Simulation summary

regular Si-N bond near the interface of nitrided SiO2 on 4H-SiC(11-20), 0.8 Å into the 4H-SiC from interface 1, total charge 0, reaction: Si-N + H2 → Si-H + H-N; HSE (remark: one path at one site in one model; not checked against measurements); ΔE‡ (forward): 2.03 eV; reverse barrier: 0.99 eV; ΔE<sub>rxn</sub>: 1.04 eV
regular Si-Si bond site near the interface in model 3 of the SiO<sub>2</sub>/Si(001) stack, 1.6 Å into the Si from interface 1, total charge 0, reaction: Si-Si + H2O → Si-OH + H-Si; r²SCAN (remark: one path at one site in one model; may include a change elsewhere in the stack; not checked against measurements); ΔE‡ (forward): 2.92 eV; reverse barrier: 3.22 eV; ΔE<sub>rxn</sub>: -0.30 eV
non-defect Si-O bond near the interface of a-InGaZnO<sub>4</sub> covered by a-SiO<sub>2</sub>, 0.4 Å into the amorphous InGaZnO4 from interface 1, total charge 0, reaction: Si-O + H2 → Si-H + H-O; r²SCAN (remark: one path at one site in one model; not checked against measurements); ΔE‡ (forward): 1.74 eV; reverse barrier: 1.81 eV; ΔE<sub>rxn</sub>: -0.06 eV
dangling bond of O3≡Si• type near the SiO<sub>2</sub>/Si<sub>0.75</sub>Ge<sub>0.25</sub>(110) interface (Si<sub>0.75</sub>Ge<sub>0.25</sub> strained to Si), 4.3 Å into the amorphous SiO2 from interface 2, total charge 0, reaction: Si• + H2 → Si-H + H; HSE (remark: one path at one site in one model; the reactants have a lower arrangement; this method missed its lab check); ΔE‡ (forward): 0.22 eV